PET-MAD-S 1.6+D3(BJ) (machine-learned potential) predicts that rhombohedral CS₂ (R-3c) has a lowest optical phonon at the zone centre (negative if imaginary) of 10.89 cm⁻¹.
DFT (r2SCAN) gives monoclinic CuBi₂VO₆ (C2/m) (same cell size and shape as CuBi₂MnO₆) (remark: doubtful: a control may not isolate what it is meant to, or may not be quite as described) a lowest optical phonon at the zone centre (negative if imaginary) of -56.57 cm⁻¹.
DFT-LDA gives PbCdSTe (R3m) a lowest optical phonon at the zone centre (negative if imaginary) of 40.26 cm⁻¹.
DFT (r2SCAN) gives trigonal ordered Mg₀.₂₅Zn₀.₇₅S₀.₅Se₀.₅ (P3m1) a lowest optical phonon at the zone centre (negative if imaginary) of 45.23 cm⁻¹ and a lattice thermal conductivity across the c axis at 300 K of 14.53 W/(m K).
hybrid DFT (HSE06) predicts that tetragonal AuAgBi₄ (P4/mmm) has a lowest optical phonon at the zone centre (negative if imaginary) of 47.07 cm⁻¹.
DFT (r2SCAN) gives tetragonal Ga₄PN₂Sb (P-4m2) a lowest optical phonon at the zone centre (negative if imaginary) of 53.85 cm⁻¹.
MACE-MPA-0 (machine-learned potential) gives CrB-type NiB (ε = -4.5% along [010], all other strain components zero) a lowest optical phonon at the zone centre (negative if imaginary) of 234.3 cm⁻¹.
DFT (r2SCAN) gives tetragonal LiCu₂AsS₄ (I-42m) a lowest optical phonon at the zone centre (negative if imaginary) of 81.35 cm⁻¹.
MACE-MPA-0 (machine-learned potential) gives orthorhombic Ca₂RhAgGa (Imm2) a lowest optical phonon at the zone centre (negative if imaginary) of 69.73 cm⁻¹.
hybrid DFT (HSE06) predicts that orthorhombic ordered Ta₀.₂₅Nb₀.₇₅Mo (Pmmm) (+0.8% [010] uniaxial strain) has a lowest optical phonon at the zone centre (negative if imaginary) of 92.76 cm⁻¹.
hybrid DFT (HSE06) gives rhombohedral SrAg₂Ga (R-3m) (-1.6% [1-100] uniaxial strain) a lowest optical phonon at the zone centre (negative if imaginary) of 44.79 cm⁻¹.
rVV10 gives hexagonal Te₂Se (P6₃mc) (+2% [1-100] uniaxial strain) a lowest optical phonon at the zone centre (negative if imaginary) of 22.44 cm⁻¹.
hybrid DFT (HSE06) predicts that In3C2 (R-3m) has a lowest optical phonon at the zone centre (negative if imaginary) of 38.27 cm⁻¹.
DFT (PBEsol) predicts that orthorhombic GaAl₅As₆ (C222) has a lowest optical phonon at the zone centre (negative if imaginary) of 79.27 cm⁻¹, a mean lattice thermal conductivity at 300 K of 38.97 W/(m K) and a mean lattice thermal conductivity at 300 K with a single isotope of each element of 39.23 W/(m K).
DFT (PBEsol) gives AlCo2Ni (P4/mmm) a lowest optical phonon at the zone centre (negative if imaginary) of 187.8 cm⁻¹.
r2SCAN+rVV10 gives α-SnSe (Pnma) a lowest optical phonon at the zone centre (negative if imaginary) of 33.96 cm⁻¹.
MACE-MPA-0 (machine-learned potential) gives SiGe9 (Cm) a lowest optical phonon at the zone centre (negative if imaginary) of 78.18 cm⁻¹.
DFT (PBEsol) gives hexagonal WC (P-6m2) (biaxial ε∥ = -3%, (11-20) plane) a lowest optical phonon at the zone centre (negative if imaginary) of 662.3 cm⁻¹.
r2SCAN+D4 predicts that Ba6Se3TeS2 (C2/m) (-3% biaxial strain in the (001) plane) has a lowest optical phonon at the zone centre (negative if imaginary) of 49.36 cm⁻¹, a mean electronic relative permittivity of 4.901 and a long-wavelength refractive index (mean over directions) of 2.214.
hybrid DFT (HSE06) predicts that tetragonal TaRu₃Ge₂ (P4/mmm) (+1.6% [001] uniaxial strain) has a lowest optical phonon at the zone centre (negative if imaginary) of 51.00 cm⁻¹.
hybrid DFT (HSE06) gives BaSrAgBi (F-43m) a lowest optical phonon at the zone centre (negative if imaginary) of 53.96 cm⁻¹.
rVV10 predicts that monoclinic TaSn₃S₅Se₃ (Pm) has a lowest optical phonon at the zone centre (negative if imaginary) of 36.68 cm⁻¹.
MACE-MPA-0 (machine-learned potential) predicts that monoclinic Ca₅VO₆ (C2/m) (+2% [010] uniaxial strain) (remark: not the ground state) has a lowest optical phonon at the zone centre (negative if imaginary) of 173.0 cm⁻¹.
PET-OMAD-S+D3(BJ) (machine-learned potential) gives monoclinic Sb₄S₅ (P2₁) a lowest optical phonon at the zone centre (negative if imaginary) of 31.83 cm⁻¹.
MACE-MPA-0 (machine-learned potential) gives IrCuAl2 (P-6m2) (on the lattice of NiCuAl2) a lowest optical phonon at the zone centre (negative if imaginary) of 99.68 cm⁻¹.
DFT (PBEsol) gives tetragonal CaGa₆ (P4/mmm) a lowest optical phonon at the zone centre (negative if imaginary) of -40.34 cm⁻¹.
PET-MAD-S 1.6 (machine-learned potential) gives Cd2ZnSe2Te (P3m1) a lowest optical phonon at the zone centre (negative if imaginary) of 32.26 cm⁻¹, a mean lattice thermal conductivity at 300 K of 6.665 W/(m K), a lattice thermal conductivity across the c axis at 300 K of 7.109 W/(m K), a lattice thermal conductivity along the c axis at 300 K of 5.778 W/(m K) and a mean lattice thermal conductivity at 300 K with a single isotope of each element of 6.804 W/(m K).
DFT (r2SCAN) predicts that cubic W (Pm-3n) (biaxial ε∥ = +0.75%, (001) plane) has a lowest optical phonon at the zone centre (negative if imaginary) of 97.56 cm⁻¹.
DFT (PBEsol) gives SrCa2O3 (P-3m1) (at 12 GPa) a lowest optical phonon at the zone centre (negative if imaginary) of 140.3 cm⁻¹, a mean electronic relative permittivity of 3.954, a long-wavelength refractive index (mean over directions) of 1.988 and a birefringence (extraordinary less ordinary index) of 0.003.
DFT (PBEsol) predicts that Zn4SSeTe2 (P3m1) has a lowest optical phonon at the zone centre (negative if imaginary) of 34.66 cm⁻¹.
rVV10 gives hexagonal SnSTe (P6₃mc) (+2% [1-100] uniaxial strain) a lowest optical phonon at the zone centre (negative if imaginary) of 24.19 cm⁻¹.
HSE06+D3(BJ) predicts that AsOF (Pna21) has a lowest optical phonon at the zone centre (negative if imaginary) of 49.97 cm⁻¹.